Computed values

Within PBE, O8SnTi3 [#12] ((001) plane strained biaxially by -1.2%) is found to have an electron band mass of 0.74 m_0.
Within PBEsol, Ge6HfSi5 [#5] (remark: doubtful: the gap is so narrow that the bands may be inverted) is found to have an electron band mass of 0.41 m_0.
Within r²SCAN, BiO6Sr2Ta [#25] (external pressure of 6 GPa) (remark: doubtful) is found to have an electron band mass of 1.27 m_0.
Cd3ZnS3Se [Pm] (+1.5% uniaxial strain along [010]) was studied in r²SCAN, where its electron band mass equals 0.15 m_0.
alpha-F2Pb ((001) biaxial strain, ε∥ = +3.6%, ε⊥ = 0) was studied in GLLB-SC (remark: doubtful), where its electron band mass equals 0.81 m_0.
Al4PAs2Sb [Pmm2] (+2% biaxial strain in the (001) plane) was studied in PBEsol, where its electron band mass equals 0.28 m_0.
Mg3F2Br4 [I4/mmm] was studied in RPBE, where its electron band mass equals 0.39 m_0.
CsLi2Sb [#225] was studied in r²SCAN, where its electron band mass equals 0.40 m_0.